Relaxed structures from a DFT study of the reaction O-Al(OiPr)2* + H2O → O-Al(OH)(OiPr)* + iPrOH (co-reactant's ligand exchange; following O-H* + Al(OiPr)3 → O-Al(OiPr)2* + iPrOH; the grafted Al is bonded to one O and one OH of the surface) on α-cristobalite SiO2(101) with 4.9 single silanols per nm²

They can include metastable forms, forms that only their symmetry keeps from distorting, and reference structures, such as a clean host or a free molecule. Many lattices were held, and may come from another functional. Learned potentials proposed many of the starting structures, and made any amorphous part.

A slab (1 Al, 6 C, 31 H, 67 O and 32 Si atoms), relaxed in r2SCAN+rVV10 with the first 40 atoms held:
137
Lattice="12.8567 0 0 -2.0524 12.6918 0 0 0 25" pbc="T T F"
H 7.08 2.814 6
H 3.353 5.987 6
H -0.375 9.16 6
H 8.755 12.333 6
H 1.73 0.184 6.474
H 10.859 3.357 6.474
H 7.132 6.53 6.474
H 3.405 9.703 6.474
O 5.86 1.102 7.332
O 2.133 4.275 7.332
O 11.262 7.448 7.332
O 7.535 10.621 7.332
Si 6.589 2.542 7.355
Si 2.862 5.715 7.355
Si -0.866 8.888 7.355
Si 8.264 12.061 7.355
Si 2.254 0.294 7.843
O 9.266 0.518 7.774
Si 11.383 3.467 7.843
O 5.539 3.691 7.774
Si 7.656 6.64 7.843
O 1.812 6.864 7.774
Si 3.929 9.813 7.843
O 10.942 10.037 7.774
O 0 2.816 7.898
O 9.129 5.989 7.898
O 5.402 9.162 7.898
O 1.675 12.335 7.898
Si 5.232 0.017 8.345
O 2.383 1.84 8.29
Si 1.505 3.19 8.345
O 11.512 5.013 8.29
Si 10.634 6.363 8.345
O 7.785 8.186 8.29
Si 6.907 9.536 8.345
O 4.058 11.358 8.29
O 7.806 2.577 8.414
O 4.078 5.75 8.414
O 0.351 8.923 8.414
O 9.48 12.096 8.414
Si 9.11 1.722 8.847
Si 1.647 8.065 8.849
Si 10.775 11.237 8.848
O 10.41 2.679 8.865
Si 5.379 4.892 8.855
O 6.68 5.851 8.867
O 2.956 9.014 8.87
O -0.773 12.186 8.869
O 5.264 0.658 9.822
O 1.561 3.818 9.833
O 10.689 7.011 9.819
O 6.884 10.153 9.848
O 8.952 1.145 10.347
O 1.419 7.474 10.337
O 10.511 10.656 10.329
O 5.206 4.32 10.358
O 0.192 2.076 11.227
O 9.243 5.309 11.187
O 1.873 11.601 11.233
Si 4.638 0.361 11.278
Si 0.936 3.514 11.286
Si 10.032 6.721 11.255
Si 6.321 9.906 11.341
O 5.541 8.484 11.367
O -0.117 4.687 11.646
O 9.004 7.907 11.618
O 3.587 1.527 11.652
Si -1.744 10.79 11.825
O 5.315 11.089 11.796
Si 9.491 1.365 11.858
Si 5.708 4.481 11.891
Si 1.936 7.635 11.858
O -0.271 10.14 11.853
O 3.413 6.996 12.009
O 10.951 0.723 12.086
O 7.196 3.89 12.102
O 9.613 2.93 12.239
Si 8.739 4.283 12.34
O 5.798 6.04 12.326
O 2.081 9.181 12.299
Si 1.224 10.566 12.313
O -1.598 12.339 12.263
O 5.835 0.447 12.364
Si 12.507 1.043 12.36
O 2.089 3.53 12.423
O 11.193 6.707 12.382
Si 4.923 7.393 12.393
O 7.537 9.93 12.405
O 8.444 0.619 12.829
Si 3.408 2.663 12.799
O 4.692 3.653 12.835
Si -0.353 5.838 12.76
O 0.924 6.831 12.836
Si 8.83 9.032 12.771
O 10.13 9.992 12.836
Si 5.112 12.335 12.808
O -0.134 1.72 13.828
O 8.952 4.99 13.798
O 1.253 11.224 13.753
O 4.914 8.008 13.914
H 9.857 4.947 14.143
H 0.756 1.63 14.2
O 3.112 1.997 14.246
O -0.713 5.148 14.193
O 8.515 8.314 14.196
H 8.761 7.383 14.27
H 5.779 8.123 14.328
O 4.86 11.825 14.338
H -0.346 4.27 14.354
H 3.718 1.311 14.599
H -0.51 9.206 14.691
H 4.147 12.359 14.81
H 3.369 9.121 14.896
H 4.11 10.513 14.863
H -1.108 11.669 15.021
O 3.345 10.011 15.282
Al 1.863 11.16 15.353
O 4.753 0.008 15.565
C -0.757 9.021 15.743
H 11.052 8.708 15.785
H 5.325 2.565 15.88
H -0.132 8.202 16.11
H 10.423 11.214 16.099
C -1.366 11.446 16.063
H 6.802 1.622 16.17
C 5.825 1.894 16.584
C -0.53 10.279 16.571
O 0.846 10.623 16.597
H -1.184 12.339 16.668
C 4.994 0.651 16.836
H 4.017 0.942 17.247
H 4.585 12.059 17.394
H 5.992 2.438 17.516
H -0.818 10.067 17.611
C 3.617 12.378 17.794
H 2.994 11.496 17.967
H 5.843 0.168 18.76

A slab (1 Al, 6 C, 31 H, 67 O and 32 Si atoms), relaxed in r2SCAN+rVV10 with the first 40 atoms held:
137
Lattice="12.8567 0 0 -2.0524 12.6918 0 0 0 25" pbc="T T F"
H 7.08 2.814 6
H 3.353 5.987 6
H -0.375 9.16 6
H 8.755 12.333 6
H 1.73 0.184 6.474
H 10.859 3.357 6.474
H 7.132 6.53 6.474
H 3.405 9.703 6.474
O 5.86 1.102 7.332
O 2.133 4.275 7.332
O 11.262 7.448 7.332
O 7.535 10.621 7.332
Si 6.589 2.542 7.355
Si 2.862 5.715 7.355
Si -0.866 8.888 7.355
Si 8.264 12.061 7.355
Si 2.254 0.294 7.843
O 9.266 0.518 7.774
Si 11.383 3.467 7.843
O 5.539 3.691 7.774
Si 7.656 6.64 7.843
O 1.812 6.864 7.774
Si 3.929 9.813 7.843
O 10.942 10.037 7.774
O 0 2.816 7.898
O 9.129 5.989 7.898
O 5.402 9.162 7.898
O 1.675 12.335 7.898
Si 5.232 0.017 8.345
O 2.383 1.84 8.29
Si 1.505 3.19 8.345
O 11.512 5.013 8.29
Si 10.634 6.363 8.345
O 7.785 8.186 8.29
Si 6.907 9.536 8.345
O 4.058 11.358 8.29
O 7.806 2.577 8.414
O 4.078 5.75 8.414
O 0.351 8.923 8.414
O 9.48 12.096 8.414
Si 9.11 1.722 8.846
Si 10.775 11.237 8.85
O 10.409 2.679 8.865
Si 5.379 4.892 8.853
O 6.68 5.85 8.866
Si 1.648 8.064 8.852
O 2.955 9.016 8.869
O -0.773 12.188 8.868
O 5.27 0.642 9.833
O 1.55 3.826 9.827
O 10.683 7.015 9.817
O 6.888 10.158 9.843
O 8.946 1.144 10.343
O 1.43 7.471 10.339
O 10.518 10.665 10.336
O 5.204 4.305 10.35
O 0.166 2.097 11.225
O 9.218 5.335 11.19
O 1.827 11.622 11.245
Si 4.633 0.36 11.288
Si 0.909 3.535 11.274
Si 10.016 6.743 11.252
O 5.515 8.502 11.347
Si 6.3 9.919 11.328
O 3.598 1.553 11.643
O -0.14 4.71 11.628
O 8.999 7.939 11.606
Si 11.095 10.812 11.84
O 5.299 11.115 11.756
Si 9.469 1.38 11.857
Si 5.704 4.492 11.88
Si 1.934 7.645 11.866
O -0.293 10.157 11.905
O 3.409 7.01 12.042
O 10.927 0.734 12.095
O 7.186 3.89 12.108
O 9.608 2.948 12.218
Si 8.728 4.295 12.338
O 5.805 6.054 12.278
O 2.065 9.196 12.285
Si 1.212 10.579 12.336
O -1.615 12.366 12.268
O 5.799 0.41 12.411
Si 12.481 1.065 12.361
O 2.072 3.562 12.401
O 11.175 6.726 12.382
Si 4.93 7.406 12.39
O 7.505 9.94 12.406
O 8.405 0.658 12.823
Si 3.392 2.699 12.768
O 4.675 3.685 12.834
Si -0.371 5.855 12.751
O 0.909 6.842 12.832
Si 8.806 9.053 12.768
O 10.096 10.027 12.844
Si 5.112 12.322 12.823
O -0.162 1.755 13.825
O 8.945 4.991 13.8
O 1.272 11.231 13.783
O 4.978 7.995 13.912
H 9.854 4.957 14.136
H 0.725 1.662 14.201
O 3.067 2.034 14.219
O -0.735 5.153 14.178
O 8.491 8.324 14.187
H -0.371 4.273 14.333
H 8.75 7.397 14.267
H 5.851 8.168 14.287
O 4.968 11.842 14.364
H 3.613 1.284 14.499
H 4.491 10.983 14.637
H 3.578 9.173 14.91
H -0.601 9.398 14.859
H -0.966 11.92 15.027
H 3.701 12.597 15.141
O 3.442 10.052 15.281
Al 1.973 10.982 15.337
O 2.8 12.664 15.585
C -0.847 9.308 15.923
H 5.138 2.567 15.996
H 10.939 9.096 15.993
H 10.543 11.664 16.148
C -1.23 11.793 16.083
H 6.712 1.789 16.289
H -0.294 8.462 16.34
H 1.094 0.013 16.624
O 0.908 10.813 16.649
C 5.704 1.941 16.689
C -0.493 10.592 16.662
C 5.02 0.612 16.914
H 3.991 0.744 17.259
H 4.717 12.156 17.429
H 5.796 2.473 17.638
H -0.784 10.478 17.717
C 3.722 12.369 17.83
H 3.181 11.43 17.963
H 5.892 0.146 18.81

A slab (1 Al, 6 C, 31 H, 67 O and 32 Si atoms), relaxed in r2SCAN+rVV10 with the first 40 atoms held:
137
Lattice="12.8567 0 0 -2.0524 12.6918 0 0 0 25" pbc="T T F"
H 7.08 2.814 6
H 3.353 5.987 6
H -0.375 9.16 6
H 8.755 12.333 6
H 1.73 0.184 6.474
H 10.859 3.357 6.474
H 7.132 6.53 6.474
H 3.405 9.703 6.474
O 5.86 1.102 7.332
O 2.133 4.275 7.332
O 11.262 7.448 7.332
O 7.535 10.621 7.332
Si 6.589 2.542 7.355
Si 2.862 5.715 7.355
Si -0.866 8.888 7.355
Si 8.264 12.061 7.355
Si 2.254 0.294 7.843
O 9.266 0.518 7.774
Si 11.383 3.467 7.843
O 5.539 3.691 7.774
Si 7.656 6.64 7.843
O 1.812 6.864 7.774
Si 3.929 9.813 7.843
O 10.942 10.037 7.774
O 0 2.816 7.898
O 9.129 5.989 7.898
O 5.402 9.162 7.898
O 1.675 12.335 7.898
Si 5.232 0.017 8.345
O 2.383 1.84 8.29
Si 1.505 3.19 8.345
O 11.512 5.013 8.29
Si 10.634 6.363 8.345
O 7.785 8.186 8.29
Si 6.907 9.536 8.345
O 4.058 11.358 8.29
O 7.806 2.577 8.414
O 4.078 5.75 8.414
O 0.351 8.923 8.414
O 9.48 12.096 8.414
Si 10.773 11.235 8.845
Si 9.105 1.717 8.86
O 10.41 2.673 8.866
Si 5.379 4.895 8.852
O 6.684 5.846 8.868
Si 1.652 8.072 8.855
O 2.961 9.016 8.864
O -0.778 12.191 8.869
O 5.307 0.697 9.802
O 10.689 6.99 9.83
O 6.921 10.18 9.825
O 1.486 3.761 9.857
O 10.519 10.613 10.311
O 8.926 1.15 10.364
O 5.174 4.349 10.362
O 1.461 7.544 10.371
O 1.838 11.616 11.072
Si 4.641 0.349 11.222
Si 0.89 3.567 11.341
O 9.293 5.285 11.254
Si 10.046 6.718 11.278
O 5.572 8.465 11.271
Si 6.319 9.907 11.294
O 0.084 2.175 11.494
O 3.58 1.527 11.582
O 8.993 7.89 11.618
O -0.074 4.813 11.678
O 5.278 11.067 11.702
Si 11.107 10.771 11.807
Si 9.412 1.305 11.906
Si 5.71 4.505 11.883
Si 1.98 7.767 11.892
O -0.264 10.159 11.875
O 7.191 3.899 12.04
O 10.879 0.666 12.119
O 3.445 7.113 12.071
O -1.633 12.334 12.195
O 9.542 2.863 12.33
O 2.104 9.317 12.335
Si 1.222 10.684 12.268
O 5.771 0.384 12.371
O 2.136 3.601 12.385
Si 8.731 4.253 12.376
O 5.78 6.046 12.369
O 11.199 6.753 12.415
Si 4.986 7.456 12.399
O 7.52 9.929 12.377
Si 12.422 0.984 12.472
Si 3.425 2.683 12.687
O 8.356 0.528 12.848
O 4.716 3.632 12.826
Si -0.298 5.967 12.796
Si 8.811 9.034 12.756
O 10.129 9.966 12.817
Si 5.026 12.219 12.821
O 0.956 6.972 12.861
O 1.256 11.56 13.589
O 8.98 4.881 13.858
O 5.245 8.096 13.876
O -0.202 1.378 14.034
H 8.726 5.798 14.024
O 3.107 1.919 14.124
H 4.89 8.977 14.062
O 8.557 8.305 14.191
O 4.743 11.518 14.246
O -0.424 5.301 14.281
H 11.549 5 14.526
H 7.638 8.331 14.486
H 0.428 0.79 14.556
Al 3.234 0.149 14.733
H 2.376 2.497 14.696
H 4.007 11.912 14.785
H 5.976 2.317 14.865
H 0.58 2.659 14.972
H 1.15 4.082 15.018
H -0.809 10.273 15.223
O 1.34 3.179 15.321
H 10.486 11.103 15.302
O 1.675 0.206 15.508
O 4.737 0.073 15.586
H 7.179 1.243 15.607
C 6.317 1.887 15.811
C -1.501 10.792 15.89
C 5.209 1.088 16.479
H 6.651 2.704 16.457
C -0.842 12.002 16.528
H 4.376 1.773 16.716
H 11.014 10.085 16.651
H 12.249 0.411 16.863
H 0.028 11.671 17.118
C 0.262 0.072 17.435
H 4.437 12.422 17.542
C 5.675 0.427 17.762
H 0.758 0.948 17.86
H 2.807 12.558 18.226
H 10.713 12.129 18.251
H 6.039 1.169 18.477

A slab (1 Al, 6 C, 31 H, 67 O and 32 Si atoms), relaxed in r2SCAN+rVV10 with the first 40 atoms held:
137
Lattice="12.8567 0 0 -2.0524 12.6918 0 0 0 25" pbc="T T F"
H 7.08 2.814 6
H 3.353 5.987 6
H -0.375 9.16 6
H 8.755 12.333 6
H 1.73 0.184 6.474
H 10.859 3.357 6.474
H 7.132 6.53 6.474
H 3.405 9.703 6.474
O 5.86 1.102 7.332
O 2.133 4.275 7.332
O 11.262 7.448 7.332
O 7.535 10.621 7.332
Si 6.589 2.542 7.355
Si 2.862 5.715 7.355
Si -0.866 8.888 7.355
Si 8.264 12.061 7.355
Si 2.254 0.294 7.843
O 9.266 0.518 7.774
Si 11.383 3.467 7.843
O 5.539 3.691 7.774
Si 7.656 6.64 7.843
O 1.812 6.864 7.774
Si 3.929 9.813 7.843
O 10.942 10.037 7.774
O 0 2.816 7.898
O 9.129 5.989 7.898
O 5.402 9.162 7.898
O 1.675 12.335 7.898
Si 5.232 0.017 8.345
O 2.383 1.84 8.29
Si 1.505 3.19 8.345
O 11.512 5.013 8.29
Si 10.634 6.363 8.345
O 7.785 8.186 8.29
Si 6.907 9.536 8.345
O 4.058 11.358 8.29
O 7.806 2.577 8.414
O 4.078 5.75 8.414
O 0.351 8.923 8.414
O 9.48 12.096 8.414
Si 5.38 4.896 8.849
Si 10.772 11.235 8.847
Si 9.104 1.716 8.858
O 10.409 2.673 8.866
O 6.684 5.847 8.867
Si 1.651 8.071 8.858
O 2.96 9.016 8.864
O -0.777 12.189 8.869
O 5.298 0.684 9.809
O 1.517 3.78 9.847
O 10.688 6.977 9.838
O 6.92 10.182 9.825
O 10.51 10.622 10.316
O 8.907 1.147 10.357
O 5.179 4.347 10.358
O 1.459 7.55 10.377
O 1.841 11.602 11.108
Si 4.638 0.339 11.232
Si 0.876 3.547 11.307
O 9.261 5.295 11.266
Si 10.047 6.712 11.29
O 5.562 8.47 11.266
Si 6.315 9.909 11.292
O 0.069 2.15 11.36
O 3.575 1.517 11.59
O -0.094 4.788 11.64
O 9.02 7.907 11.631
O 5.276 11.069 11.701
Si 11.095 10.788 11.813
Si 9.405 1.303 11.893
Si 5.702 4.511 11.881
Si 1.966 7.752 11.906
O -0.281 10.162 11.878
O 10.874 0.663 12.082
O 7.175 3.892 12.064
O 3.44 7.117 12.081
O -1.635 12.35 12.199
O 9.535 2.862 12.314
Si 1.202 10.673 12.294
O 5.77 0.386 12.379
Si 12.416 1.014 12.411
O 2.087 3.557 12.394
Si 8.719 4.248 12.383
O 5.779 6.054 12.358
O 11.197 6.712 12.432
Si 4.982 7.461 12.397
O 2.069 9.298 12.374
O 7.515 9.928 12.374
Si 3.409 2.684 12.68
O 8.359 0.527 12.847
O 4.681 3.656 12.812
Si -0.299 5.913 12.789
Si 8.812 9.047 12.766
O 10.12 9.996 12.838
Si 5.028 12.22 12.823
O 0.951 6.924 12.858
O 1.21 11.544 13.622
O -0.21 1.525 13.928
O 8.984 4.856 13.871
O 5.255 8.1 13.873
H 8.743 5.774 14.047
O 3.137 1.925 14.13
H 4.897 8.978 14.065
O 8.551 8.322 14.202
O 4.746 11.52 14.249
O -0.416 5.191 14.253
H 0.451 1.014 14.463
H 11.557 4.862 14.463
H 7.624 8.326 14.475
Al 3.23 0.154 14.742
H 2.471 2.503 14.733
H 4.006 11.915 14.784
H 5.89 2.376 14.86
H 0.953 3.815 15.032
H -1.381 11.187 15.146
O 1.654 0.275 15.508
H 7.153 1.313 15.511
O 1.563 3.252 15.546
O 4.745 0.075 15.575
C 6.286 1.927 15.775
H 1.018 2.535 15.904
C -1.08 11.801 16.01
H 11.932 0.15 16.105
H 6.63 2.733 16.429
H 0.738 10.658 16.351
C 5.233 1.08 16.47
H 4.394 1.735 16.766
C 10.532 12.248 16.752
C -0.157 10.982 16.894
H 9.963 11.382 17.1
H -0.667 10.084 17.252
H 4.55 12.428 17.436
H 0.004 0.16 17.623
C 5.777 0.399 17.713
H 0.16 11.572 17.76
H 2.95 12.492 18.197
H 6.151 1.134 18.43

A slab (1 Al, 6 C, 31 H, 67 O and 32 Si atoms), relaxed in r2SCAN+rVV10 with the first 40 atoms held:
137
Lattice="12.8567 0 0 -2.0524 12.6918 0 0 0 25" pbc="T T F"
H 7.08 2.814 6
H 3.353 5.987 6
H -0.375 9.16 6
H 8.755 12.333 6
H 1.73 0.184 6.474
H 10.859 3.357 6.474
H 7.132 6.53 6.474
H 3.405 9.703 6.474
O 5.86 1.102 7.332
O 2.133 4.275 7.332
O 11.262 7.448 7.332
O 7.535 10.621 7.332
Si 6.589 2.542 7.355
Si 2.862 5.715 7.355
Si -0.866 8.888 7.355
Si 8.264 12.061 7.355
Si 2.254 0.294 7.843
O 9.266 0.518 7.774
Si 11.383 3.467 7.843
O 5.539 3.691 7.774
Si 7.656 6.64 7.843
O 1.812 6.864 7.774
Si 3.929 9.813 7.843
O 10.942 10.037 7.774
O 0 2.816 7.898
O 9.129 5.989 7.898
O 5.402 9.162 7.898
O 1.675 12.335 7.898
Si 5.232 0.017 8.345
O 2.383 1.84 8.29
Si 1.505 3.19 8.345
O 11.512 5.013 8.29
Si 10.634 6.363 8.345
O 7.785 8.186 8.29
Si 6.907 9.536 8.345
O 4.058 11.358 8.29
O 7.806 2.577 8.414
O 4.078 5.75 8.414
O 0.351 8.923 8.414
O 9.48 12.096 8.414
Si 9.11 1.722 8.848
Si 1.647 8.065 8.85
Si 10.775 11.237 8.848
O 10.41 2.679 8.865
Si 5.379 4.892 8.855
O 6.68 5.851 8.866
O 2.956 9.014 8.87
O -0.773 12.186 8.869
O 5.265 0.66 9.821
O 1.561 3.819 9.832
O 10.69 7.013 9.817
O 6.884 10.154 9.847
O 8.953 1.144 10.348
O 1.419 7.475 10.337
O 10.511 10.655 10.329
O 5.205 4.32 10.358
O 0.199 2.074 11.227
O 9.252 5.304 11.182
O 1.881 11.6 11.235
Si 4.642 0.362 11.278
Si 0.938 3.514 11.285
Si 10.036 6.719 11.254
Si 6.326 9.905 11.342
O 5.548 8.482 11.367
O -0.116 4.685 11.646
O 9.005 7.902 11.618
O 3.589 1.527 11.651
O -0.265 10.141 11.843
Si -1.74 10.787 11.823
O 5.318 11.085 11.799
Si 9.494 1.363 11.86
Si 5.709 4.48 11.89
Si 1.939 7.635 11.858
O 3.417 6.998 12.003
O 10.956 0.724 12.083
O 7.199 3.89 12.094
O 9.613 2.927 12.243
Si 8.741 4.281 12.337
O 5.799 6.038 12.325
O 2.084 9.18 12.3
Si 1.228 10.567 12.311
O -1.595 12.336 12.262
O 5.842 0.451 12.36
Si 12.512 1.042 12.36
O 2.094 3.534 12.419
O 11.198 6.707 12.378
Si 4.926 7.393 12.392
O 7.545 9.93 12.402
O 8.451 0.612 12.831
Si 3.409 2.663 12.797
O 4.696 3.649 12.834
Si -0.35 5.837 12.76
O 0.929 6.826 12.834
Si 8.835 9.028 12.771
O 10.139 9.985 12.834
Si 5.114 12.333 12.808
O -0.128 1.718 13.828
O 8.949 4.996 13.792
O 1.252 11.224 13.752
O 4.914 8.008 13.912
H 9.851 4.948 14.146
H 0.763 1.633 14.197
O 3.106 1.997 14.242
O -0.714 5.15 14.193
O 8.521 8.312 14.197
H 8.752 7.376 14.265
H 5.777 8.121 14.331
O 4.853 11.825 14.338
H -0.344 4.275 14.361
H 3.706 1.306 14.596
H -0.425 9.145 14.646
H 4.138 12.358 14.805
H 3.363 9.122 14.907
H 4.105 10.515 14.868
H -1.171 11.565 15.016
O 3.34 10.014 15.29
Al 1.854 11.16 15.356
O 4.744 0.009 15.563
H 11.177 8.537 15.73
C -0.657 8.926 15.695
H 5.352 2.563 15.807
C -1.433 11.297 16.046
H 6.82 1.612 16.116
H 0.023 8.147 16.051
H 10.375 10.986 16.054
C 5.848 1.907 16.526
C -0.524 10.184 16.545
O 0.826 10.622 16.59
H -1.329 12.186 16.675
C 5.005 0.68 16.816
H 4.035 0.991 17.228
H 6.026 2.475 17.443
H 4.587 12.085 17.387
H -0.806 9.936 17.578
C 3.626 12.423 17.79
H 2.997 11.551 17.989
H 5.869 0.232 18.743

A slab (1 Al, 6 C, 31 H, 67 O and 32 Si atoms), relaxed in r2SCAN+rVV10 with the first 40 atoms held:
137
Lattice="12.8567 0 0 -2.0524 12.6918 0 0 0 25" pbc="T T F"
H 7.08 2.814 6
H 3.353 5.987 6
H -0.375 9.16 6
H 8.755 12.333 6
H 1.73 0.184 6.474
H 10.859 3.357 6.474
H 7.132 6.53 6.474
H 3.405 9.703 6.474
O 5.86 1.102 7.332
O 2.133 4.275 7.332
O 11.262 7.448 7.332
O 7.535 10.621 7.332
Si 6.589 2.542 7.355
Si 2.862 5.715 7.355
Si -0.866 8.888 7.355
Si 8.264 12.061 7.355
Si 2.254 0.294 7.843
O 9.266 0.518 7.774
Si 11.383 3.467 7.843
O 5.539 3.691 7.774
Si 7.656 6.64 7.843
O 1.812 6.864 7.774
Si 3.929 9.813 7.843
O 10.942 10.037 7.774
O 0 2.816 7.898
O 9.129 5.989 7.898
O 5.402 9.162 7.898
O 1.675 12.335 7.898
Si 5.232 0.017 8.345
O 2.383 1.84 8.29
Si 1.505 3.19 8.345
O 11.512 5.013 8.29
Si 10.634 6.363 8.345
O 7.785 8.186 8.29
Si 6.907 9.536 8.345
O 4.058 11.358 8.29
O 7.806 2.577 8.414
O 4.078 5.75 8.414
O 0.351 8.923 8.414
O 9.48 12.096 8.414
Si 5.38 4.896 8.849
Si 10.773 11.235 8.846
Si 9.105 1.717 8.859
O 10.409 2.673 8.866
O 6.684 5.847 8.868
Si 1.652 8.072 8.859
O 2.961 9.016 8.864
O -0.777 12.19 8.87
O 5.3 0.678 9.81
O 10.691 6.98 9.836
O 6.921 10.181 9.825
O 1.51 3.772 9.851
O 10.514 10.622 10.314
O 8.911 1.15 10.36
O 5.174 4.348 10.358
O 1.457 7.561 10.381
O 1.831 11.609 11.121
Si 4.636 0.342 11.233
Si 0.877 3.549 11.316
O 9.271 5.284 11.253
Si 10.044 6.707 11.284
O 5.55 8.472 11.261
Si 6.308 9.907 11.288
O 0.071 2.154 11.4
O 3.578 1.527 11.577
O -0.091 4.795 11.644
O 9.002 7.889 11.623
O 5.272 11.073 11.69
Si 11.089 10.783 11.815
Si 9.403 1.305 11.899
Si 5.699 4.515 11.879
Si 1.96 7.764 11.912
O -0.286 10.162 11.893
O 10.87 0.667 12.1
O 7.174 3.899 12.056
O 3.431 7.123 12.089
O -1.646 12.343 12.21
O 9.529 2.863 12.327
Si 1.193 10.683 12.311
O 5.766 0.387 12.383
Si 12.413 1.007 12.437
O 2.095 3.567 12.395
Si 8.717 4.251 12.379
O 5.771 6.058 12.358
O 11.189 6.713 12.431
Si 4.975 7.465 12.397
O 2.065 9.309 12.388
O 7.503 9.918 12.376
Si 3.414 2.686 12.674
O 8.354 0.527 12.848
O 4.687 3.656 12.814
Si -0.303 5.922 12.79
Si 8.8 9.032 12.758
O 10.107 9.978 12.822
Si 5.025 12.218 12.818
O 0.942 6.938 12.862
O 1.194 11.559 13.638
O 8.976 4.875 13.862
O 5.253 8.106 13.871
O -0.218 1.496 13.964
H 8.744 5.798 14.026
O 3.141 1.919 14.12
H 4.901 8.988 14.059
O 8.544 8.304 14.194
O 4.748 11.509 14.24
O -0.415 5.201 14.255
H 0.432 0.981 14.501
H 11.56 4.867 14.468
H 7.619 8.315 14.475
H 2.488 2.512 14.721
Al 3.24 0.162 14.77
H 4.007 11.902 14.777
H 5.803 2.444 14.951
H 0.988 3.866 15.006
H 10.481 11.405 15.085
H -0.908 10.425 15.226
H 7.134 1.376 15.438
O 1.594 3.296 15.518
O 4.772 0.056 15.571
O 1.716 0.359 15.612
C 6.271 1.943 15.802
C -1.638 11.014 15.79
H 1.044 2.581 15.868
C 5.289 1.015 16.5
H 6.636 2.709 16.491
H 10.7 10.346 16.482
C -0.95 12.142 16.537
H 4.451 1.617 16.893
H 0.841 11.034 17.035
H 0.34 0.03 17.079
H 4.715 12.356 17.279
C 0.072 11.632 17.537
C 5.936 0.269 17.654
H 0.565 12.466 18.046
H 3.165 12.295 18.138
H -0.406 11.001 18.291
H 6.327 0.966 18.4

A slab (1 Al, 6 C, 29 H, 66 O and 32 Si atoms), relaxed in r2SCAN+rVV10 with the first 40 atoms held:
134
Lattice="12.8567 0 0 -2.0524 12.6918 0 0 0 25" pbc="T T F"
H 7.08 2.814 6
H 3.353 5.987 6
H -0.375 9.16 6
H 8.755 12.333 6
H 1.73 0.184 6.474
H 10.859 3.357 6.474
H 7.132 6.53 6.474
H 3.405 9.703 6.474
O 5.86 1.102 7.332
O 2.133 4.275 7.332
O 11.262 7.448 7.332
O 7.535 10.621 7.332
Si 6.589 2.542 7.355
Si 2.862 5.715 7.355
Si -0.866 8.888 7.355
Si 8.264 12.061 7.355
Si 2.254 0.294 7.843
O 9.266 0.518 7.774
Si 11.383 3.467 7.843
O 5.539 3.691 7.774
Si 7.656 6.64 7.843
O 1.812 6.864 7.774
Si 3.929 9.813 7.843
O 10.942 10.037 7.774
O 0 2.816 7.898
O 9.129 5.989 7.898
O 5.402 9.162 7.898
O 1.675 12.335 7.898
Si 5.232 0.017 8.345
O 2.383 1.84 8.29
Si 1.505 3.19 8.345
O 11.512 5.013 8.29
Si 10.634 6.363 8.345
O 7.785 8.186 8.29
Si 6.907 9.536 8.345
O 4.058 11.358 8.29
O 7.806 2.577 8.414
O 4.078 5.75 8.414
O 0.351 8.923 8.414
O 9.48 12.096 8.414
Si 5.38 4.896 8.847
Si 10.774 11.238 8.845
Si 9.106 1.715 8.857
O 10.407 2.675 8.865
O 6.683 5.848 8.869
Si 1.649 8.068 8.859
O 2.959 9.014 8.865
O -0.774 12.189 8.868
O 5.312 0.679 9.81
O 1.546 3.782 9.85
O 10.651 6.99 9.834
O 6.914 10.167 9.833
O 8.925 1.123 10.35
O 5.181 4.327 10.349
O 10.515 10.654 10.323
O 1.437 7.53 10.369
O 1.891 11.55 11.085
Si 4.652 0.302 11.224
O 0.051 2.115 11.255
Si 0.877 3.5 11.289
O 9.276 5.293 11.282
Si 10.032 6.725 11.301
O 5.549 8.473 11.297
Si 6.324 9.899 11.31
O 3.547 1.455 11.56
O -0.084 4.733 11.661
O 9.004 7.906 11.683
O 5.29 11.071 11.719
Si -1.748 10.818 11.816
Si 9.423 1.3 11.885
Si 5.709 4.5 11.868
Si 1.949 7.701 11.899
O -0.271 10.179 11.862
O 3.427 7.069 12.044
O 10.886 0.653 12.11
O 7.175 3.875 12.067
O -1.613 12.374 12.237
O 9.558 2.865 12.263
O 5.765 6.035 12.345
Si 1.227 10.635 12.269
O 5.771 0.384 12.383
Si 12.431 1.041 12.387
O 2.058 3.43 12.419
Si 8.719 4.238 12.384
O 11.222 6.735 12.395
Si 4.958 7.436 12.397
O 2.061 9.246 12.371
O 7.52 9.92 12.392
Si 3.427 2.632 12.637
O 8.362 0.548 12.847
O 4.677 3.628 12.788
Si -0.327 5.874 12.787
Si 8.836 9.071 12.807
O 10.134 10.034 12.835
Si 5.041 12.232 12.827
O 0.944 6.871 12.86
O 1.276 11.513 13.59
O -0.142 1.708 13.836
O 8.818 4.862 13.877
O 5.186 8.028 13.894
O 3.404 1.83 14.132
H 4.911 8.934 14.086
H 9.697 5.08 14.213
O -0.655 5.163 14.212
H -0.353 4.254 14.331
O 8.688 8.475 14.302
O 4.77 11.559 14.27
H 0.423 1.196 14.466
H 7.877 7.994 14.496
H 4.077 2.203 14.725
Al 3.168 0.024 14.786
H 4.001 11.892 14.788
H -0.885 10.25 15.121
H 9.955 11.785 15.121
O 1.587 0.244 15.452
H 5.662 2.488 15.671
O 2.575 12.652 15.712
H 6.929 1.284 15.922
C -0.646 10.595 16.131
C 10.223 12.122 16.127
H 11.926 0.457 16.258
H 0.437 10.512 16.283
C -1.134 12.02 16.336
C 6.07 1.769 16.395
C 5.054 0.724 16.837
H -1.13 9.92 16.842
H 9.697 11.486 16.843
H 6.428 2.355 17.245
H 4.181 1.232 17.283
H 4.459 11.956 17.442
H -0.897 12.334 17.364
C 3.595 12.474 17.869
H 2.859 11.726 18.171
H 5.976 0.329 18.757
